formula & symmetry & functional & result \\
\hline
Ir2Mg3RuSn3 & P-62m & r2SCAN meta-GGA & 11 component of the elastic stiffness tensor in Voigt notation 223 GPa; 12 component of the elastic stiffness tensor in Voigt notation 126 GPa; 13 component of the elastic stiffness tensor in Voigt notation 78.4 GPa; 33 component of the elastic stiffness tensor in Voigt notation 162 GPa; 44 component of the elastic stiffness tensor in Voigt notation 56.1 GPa \\
MoSeTe5V2 & Cm & r2SCAN+rVV10 & 46 component of the elastic stiffness tensor in Voigt notation 3.4 GPa \\
BiPd2Sc5 & I4/mcm & r2SCAN meta-GGA & 11 component of the elastic stiffness tensor in Voigt notation 107 GPa; 12 component of the elastic stiffness tensor in Voigt notation 63.4 GPa; 13 component of the elastic stiffness tensor in Voigt notation 75.4 GPa; 33 component of the elastic stiffness tensor in Voigt notation 86.5 GPa; 44 component of the elastic stiffness tensor in Voigt notation 43.7 GPa; 66 component of the elastic stiffness tensor in Voigt notation 18.2 GPa \\
C5Ca4Co3 & P-1 & r2SCAN meta-GGA & 24 component of the elastic stiffness tensor in Voigt notation 19.3 GPa; 25 component of the elastic stiffness tensor in Voigt notation -1.4 GPa; 26 component of the elastic stiffness tensor in Voigt notation 3.0 GPa; 34 component of the elastic stiffness tensor in Voigt notation 19.8 GPa; 35 component of the elastic stiffness tensor in Voigt notation 0.7 GPa; 36 component of the elastic stiffness tensor in Voigt notation -2.9 GPa \\
Mo4NbTa2W2 & C2/m & r2SCAN meta-GGA & 46 component of the elastic stiffness tensor in Voigt notation 1.2 GPa \\
LaNiRhSbAs & P4/nmm & r2SCAN meta-GGA & 11 component of the elastic stiffness tensor in Voigt notation 177 GPa; 12 component of the elastic stiffness tensor in Voigt notation 80.4 GPa; 13 component of the elastic stiffness tensor in Voigt notation 88.9 GPa; 33 component of the elastic stiffness tensor in Voigt notation 194 GPa; 44 component of the elastic stiffness tensor in Voigt notation 64.5 GPa; 66 component of the elastic stiffness tensor in Voigt notation 37.3 GPa \\
Ag9BaZn3 & C2/m & r2SCAN meta-GGA & 44 component of the elastic stiffness tensor in Voigt notation 33.4 GPa; 55 component of the elastic stiffness tensor in Voigt notation 19.1 GPa; 66 component of the elastic stiffness tensor in Voigt notation 14.2 GPa; 15 component of the elastic stiffness tensor in Voigt notation -5.9 GPa; 25 component of the elastic stiffness tensor in Voigt notation -4.0 GPa; 35 component of the elastic stiffness tensor in Voigt notation 0.4 GPa \\
AlCu2Pd6 & Fmmm & r2SCAN meta-GGA & 11 component of the elastic stiffness tensor in Voigt notation 244 GPa; 12 component of the elastic stiffness tensor in Voigt notation 163 GPa; 13 component of the elastic stiffness tensor in Voigt notation 115 GPa; 22 component of the elastic stiffness tensor in Voigt notation 201 GPa; 23 component of the elastic stiffness tensor in Voigt notation 167 GPa; 33 component of the elastic stiffness tensor in Voigt notation 245 GPa \\
GaS5SnSr2 & Cmc2_1 & r2SCAN meta-GGA & 11 component of the elastic stiffness tensor in Voigt notation 81.8 GPa; 12 component of the elastic stiffness tensor in Voigt notation 37.3 GPa; 13 component of the elastic stiffness tensor in Voigt notation 37.7 GPa; 22 component of the elastic stiffness tensor in Voigt notation 59.9 GPa; 23 component of the elastic stiffness tensor in Voigt notation 41.3 GPa; 33 component of the elastic stiffness tensor in Voigt notation 55.8 GPa \\
Li2Mn3GaO8 & C2/m & r2SCAN+U & 11 component of the elastic stiffness tensor in Voigt notation 259 GPa; 12 component of the elastic stiffness tensor in Voigt notation 81.4 GPa; 13 component of the elastic stiffness tensor in Voigt notation 77.3 GPa; 22 component of the elastic stiffness tensor in Voigt notation 282 GPa; 23 component of the elastic stiffness tensor in Voigt notation 62.9 GPa; 33 component of the elastic stiffness tensor in Voigt notation 248 GPa \\
Au2PtSn3 & R-3c & r2SCAN meta-GGA & 11 component of the elastic stiffness tensor in Voigt notation 133 GPa; 12 component of the elastic stiffness tensor in Voigt notation 93.8 GPa; 13 component of the elastic stiffness tensor in Voigt notation 75.1 GPa; 33 component of the elastic stiffness tensor in Voigt notation 175 GPa; 44 component of the elastic stiffness tensor in Voigt notation 36.5 GPa; 14 component of the elastic stiffness tensor in Voigt notation -0.2 GPa \\
stannous sulfate (SnSO4) & P2_1/c & r2SCAN meta-GGA & 11 component of the elastic stiffness tensor in Voigt notation 77.0 GPa; 12 component of the elastic stiffness tensor in Voigt notation 11.1 GPa; 13 component of the elastic stiffness tensor in Voigt notation 24.9 GPa; 22 component of the elastic stiffness tensor in Voigt notation 22.7 GPa; 23 component of the elastic stiffness tensor in Voigt notation -5.5 GPa; 33 component of the elastic stiffness tensor in Voigt notation 40.6 GPa \\
AsPd6Sr2 & C2/m & r2SCAN meta-GGA & 11 component of the elastic stiffness tensor in Voigt notation 140 GPa; 12 component of the elastic stiffness tensor in Voigt notation 69.6 GPa; 13 component of the elastic stiffness tensor in Voigt notation 88.6 GPa; 22 component of the elastic stiffness tensor in Voigt notation 156 GPa; 23 component of the elastic stiffness tensor in Voigt notation 81.4 GPa; 33 component of the elastic stiffness tensor in Voigt notation 138 GPa \\
NiSbV6 & Pm-3 & r2SCAN meta-GGA & 11 component of the elastic stiffness tensor in Voigt notation 337 GPa; 12 component of the elastic stiffness tensor in Voigt notation 114 GPa; 44 component of the elastic stiffness tensor in Voigt notation 77.9 GPa \\
BiGaO8V2 & P-3m1 & r2SCAN meta-GGA & 11 component of the elastic stiffness tensor in Voigt notation 175 GPa; 12 component of the elastic stiffness tensor in Voigt notation 96.3 GPa; 13 component of the elastic stiffness tensor in Voigt notation 76.9 GPa; 33 component of the elastic stiffness tensor in Voigt notation 181 GPa; 44 component of the elastic stiffness tensor in Voigt notation 24.7 GPa; 14 component of the elastic stiffness tensor in Voigt notation 6.7 GPa \\
C9H12LiNO3 & P-1 & r2SCAN+rVV10 & 24 component of the elastic stiffness tensor in Voigt notation 3.7 GPa; 25 component of the elastic stiffness tensor in Voigt notation -1.3 GPa; 26 component of the elastic stiffness tensor in Voigt notation 1.9 GPa; 34 component of the elastic stiffness tensor in Voigt notation -0.8 GPa; 35 component of the elastic stiffness tensor in Voigt notation 4.3 GPa; 36 component of the elastic stiffness tensor in Voigt notation -0.2 GPa \\